DFT results

## low-cristobalite SiO$_{2}$(101) carrying 4.9 single (Q³) SiOH groups per 100 Å², reaction OH* + phenol → OPh* + H2O (surface group's replacement), calculated in a cell of 1.63 square nanometers
r²SCAN+rVV10 results
highest occupied level of the slab (before the step, relative to vacuum): -8.31 eV
lowest unoccupied level of the slab (before the step, relative to vacuum): -1.59 eV
change in the cell's outward dipole (at the transition state, from the surface before the step): 0.32 e Å
Hirshfeld charge of the reacting Si atom (at the transition state): 0.57 e

## otherwise H-covered Si(001)-2×1, with its top layer of Ge, reaction SnH2* → Sn* + H2(g) (elimination from an adsorbed fragment; the group's H leaves with one of its own H atoms) bridging the two atoms of one dimer (Ge and Ge), calculated in a cell of 2.36 square nanometers
r²SCAN+rVV10 results
remark: its k-points omit Γ, so the gap may be too wide
highest occupied level of the slab (before the step, relative to vacuum): -5.07 eV
lowest unoccupied level of the slab (before the step, relative to vacuum): -3.19 eV
highest occupied level of the slab (after the step, with any gaseous product gone, relative to vacuum): -4.77 eV
lowest unoccupied level of the slab (after the step, with any gaseous product gone, relative to vacuum): -3.79 eV

## Ge(100)-(2×1), with one H on each dimer atom, etch step (*Ge)GeF3 + HF(g) + NH3(g) → *GeH + GeF4(g) + NH3(g) (HF breaking the last Ge-Ge back bond, with NH3 as the proton's relay; once the site has reacted with 2 HF), 1.28 nm² cell
r²SCAN+rVV10 results
remark: its k-points omit Γ, so the gap may be too wide
highest occupied level of the slab (before the step, relative to vacuum): -5.47 eV
lowest unoccupied level of the slab (before the step, relative to vacuum): -3.99 eV

## β-Si$_{3}$N$_{4}$(0001) functionalized with 6.0 NH$_{2}$ and 6.0 NH per square nanometer, reaction N-H* + SiH2Me2 → N-SiHMe2* + H2 (first ligand exchange), calculated in a cell of 1.50 square nanometers
r²SCAN+rVV10 results
highest occupied level of the slab (after the step, with any gaseous product gone, relative to vacuum): -4.44 eV
lowest unoccupied level of the slab (after the step, with any gaseous product gone, relative to vacuum): -0.59 eV
change in the cell's outward dipole (after the step, with any gaseous product gone, from the surface before the step): -0.16 e Å

## Si(100)-(2×1):F with one F per dimer atom, etch step (*Si)2(*SiF)SnF + F2(g) → (*Si)2SnF2 + *SiF2 (F2 breaking the Sn-Si dimer bond; Sn in place of the reacting Si atom), computational cell spanning 1.18 nm² in the surface plane
r²SCAN+rVV10 results
remark: its k-points omit Γ, so the gap may be too wide
highest occupied level of the slab (before the step, relative to vacuum): -6.86 eV
lowest unoccupied level of the slab (before the step, relative to vacuum): -5.47 eV
highest occupied level of the slab (after the step, with any gaseous product gone, relative to vacuum): -6.92 eV
lowest unoccupied level of the slab (after the step, with any gaseous product gone, relative to vacuum): -5.52 eV

## amorphous Al$_{2}$O$_{3}$ with a surface F coverage of 7.2 nm⁻², etch step HBr(g) → Br (on 1 Al) + H (on 1 O), with the surface's O-Al and O-Al parted (HBr splitting its H-Br bond, starting over Al and O), computational cell spanning 1.11 nm² in the surface plane
r²SCAN+rVV10 results
remark: one patch of a glass that a learned potential made; the surface is metastable, as it has a lower form
highest occupied level of the slab (before the step, relative to vacuum): -8.39 eV
lowest unoccupied level of the slab (before the step, relative to vacuum): -3.91 eV
change in the cell's outward dipole (at the transition state, from the surface before the step): 0.00 e Å

## H-covered AlN(000-1), reaction CH3(g) + H* → CH4(g) (abstraction by a radical) at a surface N atom, top layer 75% H-covered, surface cell of 1.00 nm²
r²SCAN+rVV10 results
remark: its k-points omit Γ, so the gap may be too wide
highest occupied level of the slab (before the step, relative to vacuum): -4.28 eV
lowest unoccupied level of the slab (before the step, relative to vacuum): -0.69 eV
highest occupied level of the slab (after the step, with any gaseous product gone, relative to vacuum): -4.45 eV

## hydroxylated m-HfO$_{2}$(001) with 7.6 bridging OH per nm², reaction O-Zr(NMe2)3* + H2O → O-Zr(NMe2)2(OH)* + HNMe2 (co-reactant's ligand exchange; following O-H* + Zr(NMe2)4 → O-Zr(NMe2)3* + HNMe2; the grafted Zr is bonded to two O and one OH of the surface), calculated in a cell of 1.06 square nanometers
r²SCAN+rVV10 results
highest occupied level of the slab (before the step, relative to vacuum): -4.88 eV
lowest unoccupied level of the slab (before the step, relative to vacuum): -1.81 eV
change in the cell's outward dipole (at the transition state, from the surface before the step): 0.24 e Å

## anatase TiO$_{2}$(101), bare, reaction H2O → OH* + H* (dissociative adsorption), calculated in a cell of 1.16 square nanometers
r²SCAN+rVV10 results
highest occupied level of the slab (before the step, relative to vacuum): -7.86 eV
lowest unoccupied level of the slab (before the step, relative to vacuum): -4.97 eV
change in the cell's outward dipole (at the transition state, from the surface before the step): 0.08 e Å

## F/H-terminated GaN(10-10) (one F per surface Ga, one H per surface N), etch step *GaF + *NH + HF(g) → *GaF-F + *NH-H (HF splitting its H-F bond over GaF and NH), computational cell spanning 0.99 nm² in the surface plane
r²SCAN+rVV10 results
highest occupied level of the slab (before the step, relative to vacuum): -8.09 eV
lowest unoccupied level of the slab (before the step, relative to vacuum): -5.20 eV
change in the cell's outward dipole (at the transition state, from the surface before the step): -0.08 e Å

## diamond(111), with one H on each top C atom, etch step (*C)3CH + NF2(g) → (*C)3C• + NHF2(g) (NF2• taking H), 0.88 nm² cell
r²SCAN+rVV10 results
remark: its k-points omit Γ, so the gap may be too wide
highest occupied level of the slab (before the step, relative to vacuum): -3.98 eV
lowest unoccupied level of the slab (before the step, relative to vacuum): -0.59 eV
highest occupied level of the slab (after the step, with any gaseous product gone, relative to vacuum): -4.11 eV

## 4H-SiC(000-1):H surface, reaction CH4(g) + H* → CH3* + H2(g) (exchange with a surface group; the two bonds swap partners) at a surface C atom, calculated in a cell of 0.98 square nanometers
r²SCAN+rVV10 results
remark: its k-points omit Γ, so the gap may be too wide
highest occupied level of the slab (before the step, relative to vacuum): -4.18 eV
lowest unoccupied level of the slab (before the step, relative to vacuum): -0.94 eV

## clean In$_{0.5}$Ga$_{0.5}$As(110), etch step *AsH + HBr(g) → Br (on 1 In) + *AsH-H (HBr splitting its H-Br bond; once the site has reacted with 1 HBr), computational cell spanning 1.46 nm² in the surface plane
r²SCAN+rVV10 results
remark: its k-points omit Γ, so the gap may be too wide; the alloy is an ordered stand-in
highest occupied level of the slab (before the step, relative to vacuum): -5.61 eV
lowest unoccupied level of the slab (before the step, relative to vacuum): -3.97 eV

## hydroxylated m-ZrO$_{2}$(-111), 2.3 terminal OH, 2.3 bridging OH and 2.3 H$_{2}$O nm⁻², etch step HF(g) → F (on 1 Zr) + H (on 1 O) (HF splitting its H-F bond, starting over Zr and O), computational cell spanning 1.33 nm² in the surface plane
r²SCAN+rVV10 results
highest occupied level of the slab (before the step, relative to vacuum): -6.65 eV
lowest unoccupied level of the slab (before the step, relative to vacuum): -2.17 eV
change in the cell's outward dipole (at the transition state, from the surface before the step): -0.23 e Å

## pristine (010) facet of β-phase Ga$_{2}$O$_{3}$, etch step SOCl2(g) → Cl (on 2 Ga) + SOCl (on 1 Ga and 1 O) (SOCl2 breaking its S-Cl bond), computational cell spanning 1.37 nm² in the surface plane
r²SCAN+rVV10 results
remark: the surface is metastable, as it has a lower form
highest occupied level of the slab (before the step, relative to vacuum): -6.44 eV
lowest unoccupied level of the slab (before the step, relative to vacuum): -4.57 eV
change in the cell's outward dipole (at the transition state, from the surface before the step): -0.11 e Å

## clean bixbyite-type In$_{2}$O$_{3}$(111), etch step SOCl2(g) → Cl (on 2 In) + SOCl (on 1 In and 1 O), with the surface's In-O parted (SOCl2 breaking its S-Cl bond), computational cell spanning 1.78 nm² in the surface plane
r²SCAN+rVV10 results
highest occupied level of the slab (before the step, relative to vacuum): -6.52 eV
lowest unoccupied level of the slab (before the step, relative to vacuum): -5.13 eV
change in the cell's outward dipole (at the transition state, from the surface before the step): -0.39 e Å